Calculated properties

formula, symmetry, system, theory, mean separation of the defect's magnesium atom from 3 neighbouring carbon atoms [Å]
4H-SiC, P63mc, "complex of Mg at the Si position and S at the C position (MgSi–SC), 4H, q = 0, point group C3v", PBEsol at r²SCAN's lattice, 2.026